We ran DD-RSH-CAM on interstitial C in monoclinic ZrO2 (P21/c) and found that its distance from the C atom to its nearest neighbour, O (charge -2) is 1.36 Å.

We ran harmonic transition-state theory on r2SCAN+rVV10//rev-vdW-DF2 on Si3H8* dissociation into SiH3SiHSiH3* and H* on the Si-terminated (112) surface of tetragonal MoSi2 with 8.1 preadsorbed Cl atoms per nm² (1.24 nm² of surface per periodic cell) (remark: the same calculation in rev-vdW-DF2 missed its lab check on clean surfaces' barriers; the layer has a lower arrangement that the search missed; the surface itself rearranges; the layer rearranges into a higher form than its reference, and a lower one may exist; may include a further rebuilding of the surface) and found that its log10 of the reaction probability per collision from the gas (300 °C, if the layer doesn't block it) is -18.6.

When the homogeneous gas-phase protolytic reaction between RuOF4 and HBr producing RuOBrF3 and HF is calculated with ωB97X-D3(BJ), the reaction entropy at 298 K and 1 bar is 8.0 J/(mol K) and the zero-point contribution to the reaction enthalpy is 4.4 kJ/mol.

We ran HSE06 on r2SCAN+rVV10 geometries on Ti-doped antipolar orthorhombic Pbca ZrO2 with 12.5% of the cation sites occupied by Ti (+2% biaxial strain relative to the polar phase's (111) plane, lowest-energy orientation for this phase, one Zr28Ti4O64 SQS cell) (remark: not checked against measurements; the polar phase is strongly distorted) and found that its highest filled level relative to the polar Pca21 film's (aligned at the anions) is 0.06 eV and its lowest empty level relative to the polar Pca21 film's (aligned at the anions) is -0.27 eV.

When a Mn_Cu center in CuAl2 (copper dialuminide) (I4/mcm) (θ phase, 96-atom host supercell) is calculated with DFT-r2SCAN (remark: leaves out electrons at density maxima between the atoms), the Bader charge of Mn is -1.84 e.

We ran r2SCAN+rVV10 on the reaction InCH3(g) + H* → InH(CH3)* (insertion in a surface bond) at a surface N atom on H-covered AlN(000-1) (H on three top atoms in four, 1.00 nm² cell) and found that its In-N distance at the transition state (a bond that the reaction forms) is 3.34 Å, its In-H distance at the transition state (a bond that the reaction forms) is 1.81 Å, its N-H distance at the transition state (a bond that the reaction breaks) is 1.84 Å and its lower bound on the transition state's imaginary frequency is 628 cm-1.

When a C dangling bond (backed by three Si) with added O near the interface of SiO2 on the polar faces of 4H-SiC (1.0 Å into the 4H-SiC from interface 2, the C face, (000-1), of 4H-SiC against SiO2) is calculated with HISS (remark: one site in one model; a lower structure may be missing; the passivant also bonds to other atoms; the same calculation in HSE06 missed its lab check), the transition level above valence band of 4H-SiC (0/-1) is 2.03 eV.

We ran rev-vdW-DF2 with spin-orbit coupling on double-layer WSSe with AbA BcB stacking order and Se-terminated outer surfaces (planes Se, W, S, S, W, Se) (at 4 GPa vertical pressure, sites listed from the bottom up, capitals for anions) (remark: not checked against measurements) and found that its valence band maximum relative to the vacuum above (at Γ) is -4.526 eV, its share of the valence band maximum on layer 1 from the bottom is 46 %, its share of the valence band maximum on layer 2 from the bottom is 54 %, its conduction band minimum relative to the vacuum above (at 0.55 of the way from Γ to K) is -3.834 eV, its share of the conduction band minimum on layer 1 from the bottom is 71 % and its share of the conduction band minimum on layer 2 from the bottom is 29 %.

When Y on Al's site in IrAl (Pm-3m) is calculated with DFT-r2SCAN, the Bader charge of Y is 1.59 e, the magnetic moment of Y is 0 μB, the relaxation volume is 13.0 Å³, the shortest Y-Ir distance is 2.71 Å and the shortest Y-Al distance is 3.03 Å.

When Zn-site-doped ZnSe (F-43m) with 6.9×10²⁰ Li atoms per cm³ (3.12% of that sublattice) (periodic neutral impurities, r2SCAN lattice of the undoped host, spin-orbit coupling neglected) is calculated with TASK on r2SCAN geometries (remark: not checked against measurements), the number of free holes per dopant is 1.

When rock salt Zn0.67Mg0.33O with Se on 2.08% of the anion sites (zero stress, one Zn32Mg16O47Se special quasirandom structure (SQS)) is calculated with r2SCAN+rVV10 (remark: this method missed its lab check), the energy relative to the wurtzite phase is 53.9 meV per formula unit.

When the reaction B-N + CH3OH → B-OCH3 + H-N of one molecule with one B-N bond in non-crystalline SiBCN with 8 atom % H (represented by Si28B24N54C8H10) (representative site, bond length 1.43 Å, first shell of attacked B: 2 N + 1 C, first shell of leaving N: 2 B + 1 Si at 107° and 120° to the bond) is calculated with r2SCAN+rVV10 (remark: the glass is a bond-switching model; other bonds change too; this glass's gap and easiest reactions may be those of defects; the attacked bond doesn't fully break), the zero-point correction to the reaction energy (from the free gas and the empty glass) is 0.14 eV.